formula; space group; case; method; remark; result
InAl₆P₇; No. 44; on the lattice of InGa6P7; hybrid DFT (HSE06); -; computed minimum direct energy gap 2.019 eV
Ca3MoO6; R3; -; DFT (r2SCAN); doubtful; hole eff. mass (directional harmonic avg.) 4.941 m0
ScAsSSe₃; No. 1; -; DFT-PBEsol; -; "crystal density 4.326 g/cc; mean nearest-neighbour distance 2.316 angstrom; lattice constant a 5.511 angstrom; b lattice parameter 5.655 angstrom; unit-cell parameter c 6.041 angstrom; Sc-site bond length averaged over the 4 nearest neighbours 2.653 angstrom"
TiPt₂S₂Se₄; No. 156; -; mBEEF; -; electronic density of states near the Fermi level (within about 0.2 eV) 0.201 states/eV per atom
TiZrBi; No. 139; -; PET-OMAD-S (machine-learned potential); without LO-TO splitting; maximum zone-center phonon frequency (no LO-TO splitting) 232 1/cm
FePd₂Rh; No. 119; at 4 GPa; DFT (r2SCAN); without LO-TO splitting; maximum zone-center phonon frequency (no LO-TO splitting) 230 1/cm
LaGe₅; No. 71; -; DFT-PBEsol; -; frequency of the lowest Γ-point optical mode (negative values denote imaginary frequencies) 80.78 1/cm
Hf₂Zr₈CuAu; No. 139; -; SOGGA; -; mean atomic volume 21 Å³/atom
Sc₃Ga₄Si₂; No. 189; -; PET-MAD-S 1.6 (machine-learned potential); -; bulk modulus B_0 83 GPa
InAl4As4Sb; I-4m2; -; PET-MAD-S 1.6 (machine-learned potential); -; bulk modulus B_0 61 GPa
HfZrAg₁₀; No. 139; -; DFT-PBEsol; -; "electronic density of states near the Fermi level (within about 0.4 eV) 0.497 states/eV per atom; Voigt–Reuss–Hill shear modulus 31.72 GPa; aggregate Young's modulus Y (VRH) 87.23 GPa; highest Γ-point phonon frequency of the simulation cell 206.7 1/cm; ΔH_mix relative to ZrAg₅ (P4/mmm) and HfAg₅ (P4/mmm) 0.183 meV atom⁻¹; Poisson's ratio ν_H in the Hill approximation 0.375"
monoclinic indium monoselenide; No. 12; -; PET-MAD-S 1.6+D3(BJ) (machine-learned potential); -; mean atomic volume 27 Å³/atom
V₄GaGe; No. 123; +2% biaxial strain in the (001) plane; hybrid DFT (HSE06); without LO-TO splitting; maximum zone-center phonon frequency (no LO-TO splitting) 348 1/cm
Ga2AlPAs2; P3m1; at 2 GPa; v2-sregTM; -; computed band gap 1.3 eV
ZnGa4P4S; R3m; +0.5% biaxial strain in the (11-20) plane; MACE-MPA-0 (machine-learned potential); -; mean atomic volume 21 Å³/atom
SO₃ (sulfur trioxide); No. 14; +1.5% biaxial strain in the (001) plane; r2SCAN+D3(BJ); -; frequency of the lowest Γ-point optical mode (negative values denote imaginary frequencies) 45.70 1/cm
RbCsAg₃AuP₂; No. 8; -; DFT-PBEsol; -; frequency of the lowest Γ-point optical mode (negative values denote imaginary frequencies) 34.11 1/cm
Mg₆HgS₆Se; No. 160; -; hybrid DFT (HSE06); -; formation energy per atom -1.4 eV per atom
Be₃CdS₄; No. 215; -; DFT (r2SCAN); -; mean atomic volume 17 Å³/atom
Li2ScBS4; I-4; -; hybrid DFT (HSE06); without LO-TO splitting; maximum zone-center phonon frequency (no LO-TO splitting) 615 1/cm
VSe (vanadium monoselenide); No. 194; -; SCAN; not the ground state; maximum spin magnetic moment on a single atom 2.650 Bohr magnetons
Ag2Ru5; I4/mmm; on the lattice of Ag2Cu5; DFT (r2SCAN); -; frequency of the lowest Γ-point optical mode (negative values denote imaginary frequencies) 107.6 1/cm
Ti₄Ir₃RhSb₄; No. 215; -; DFT (r2SCAN); -; "crystal density 9.780 g/cc; mean nearest-neighbour distance 2.645 angstrom; lattice constant a 6.132 angstrom; average distance between Rh and its 8 nearest neighbours 2.650 angstrom; average distance between Ir and its 8 nearest neighbours 2.657 angstrom"
Ni₂VSi₃; No. 115; -; DFT-PBEsol; -; mean atomic volume 13 Å³/atom
Sc₂AgSi₂; No. 127; -; hybrid DFT (HSE06); without LO-TO splitting; maximum zone-center phonon frequency (no LO-TO splitting) 434 1/cm
Si7C; P-4m2; -2.4% biaxial strain in the (110) plane; DFT-PBEsol; -; mean atomic volume 17 Å³/atom
NiSnSb; No. 31; -; DFT-PBEsol; -; frequency of the lowest Γ-point optical mode (negative values denote imaginary frequencies) 80.46 1/cm
V₄MoC₄; No. 87; -; DFT-PBEsol; -; formation energy per atom -0.5 eV per atom
AuCrSe2; R3m; -; hybrid DFT (HSE06); -; frequency of the lowest Γ-point optical mode (negative values denote imaginary frequencies) -39.73 1/cm
Lu4SiGe3O14; R-3m; -; DFT-PBEsol; -; computed band gap 3.5 eV
YScIn₂N₄; No. 123; +1.2% biaxial strain in the (001) plane; rSCAN; -; mean atomic volume 13 Å³/atom
Pb₃HgSe₂Te₂; No. 166; -; rev-vdW-DF2; -; mean atomic volume 31 Å³/atom